DFT results

PBEsol predicts that cadmium at the aluminum position (site 1 of 2) in ScInAl2N4 [Pmm2] (substituted fraction x = 1/8) (remark: doubtful) has a net spin moment of the cell of 0.000 μB and a largest spin moment on one atom of 0.000 μB.
r2SCAN gives selenium at the fluorine position in RbH2OF [Pnma] (substituted fraction x = 1/8) a substitution energy of 5.5 eV.
r2SCAN predicts that the neutral lutetium vacancy (site 2 of 2) in Lu2TaNbO8 [P2] (supercell size: 24 atoms) has a calculated widest gap near the Fermi level of 2.877 eV and a calculated gap between filled and empty levels of 0.579 eV.
PET-MAD-S 1.6+D3(BJ) (machine-learned potential) gives cadmium germanium phosphide chalcopyrite an elastic constant C44 of 46.95 GPa, a Poisson's ratio (Hill average) of 0.293, a longitudinal speed of sound in a polycrystal of 5.066 km/s, a transverse speed of sound in a polycrystal of 2.740 km/s and an elastic Debye temperature of 324.2 K. Experimentally, it has a Debye temperature of 340 K (chalcopyrite, calorimetric, 0 K value, low-temperature specific heat).
PBEsol gives NbNi4 (001) [Imma] (6.1 Å thin film) a surface energy of 2.6 J/m².
HSE06 gives Se substituting for Sb (next to 4 Ga) in Ga3Al2P3Sb2 [R3m] (1 in 8) (remark: doubtful: it includes the strain energy of another functional's geometry) a substitution energy of -0.1 eV.
LDA gives a (100) film of NiS2 (about 9 Å thick) a density of states within about 0.2 eV of the Fermi level of 0.709 states/eV per atom.
r2SCAN+D3(BJ) predicts that bismuth at the tellurium position (site 2 of 3) in Zr2Ti2Se5Te3 [P1] (substituted fraction x = 1/9) has a density of states within about 0.4 eV of the Fermi level of 0.406 states/eV per atom.
LDA gives vanadium at the tellurium position (site 4 of 5) in Ga7Te10 [R32] (substituted fraction x = 1/20) a net spin moment of the cell of 3 μB and a largest spin moment on one atom of 2.188 μB.
HSE06 gives Cs2ScCoBr6 (10-10) [P-3m1] (13.1 Å thin film) an electron affinity of 2.0 eV.
r2SCAN predicts that GaSn2Bi (110) [I-42d] (4.5 Å thin film) (remark: doubtful) has a work function of 4.2 eV.
HSE06 predicts that germanium at the arsenic position in NaMgAsO4 [I-4] (substituted fraction x = 1/5) has a calculated widest gap near the Fermi level of 4.282 eV, a calculated gap between filled and empty levels of 0.569 eV, a net spin moment of the cell of 1 μB and a largest spin moment on one atom of 0.221 μB.